Compound; Symmetry; Case; Functional; Result
TaVZr2Se8; P-1; -; HISS; maximum local spin moment 1.946 Bohr magnetons
C4H12Br4FeP; F-43m; -; LDA; maximum local spin moment 3.568 Bohr magnetons
ordered VS0.5Se1.5; Pmm2; -; HISS; maximum local spin moment 1.665 Bohr magnetons
americium triiodide; P6_3/m; -; HSE06; maximum local spin moment 6.078 Bohr magnetons
C14H24CoN2O15P4; C2/c; -; rVV10; maximum local spin moment 2.571 Bohr magnetons
NiAl2S4; C2/m; -; MGGAC; maximum local spin moment 1.450 Bohr magnetons
MoSbF6; R-3; -; r2SCANh; maximum local spin moment 2.607 Bohr magnetons
Cs2NaMnH6; P-3m1; spin spiral with a rotation angle of 120°; HSE06; "maximum local spin moment 2.146 Bohr magnetons; energy relative to the ferromagnetically initialized state 0.105 meV per Mn atom"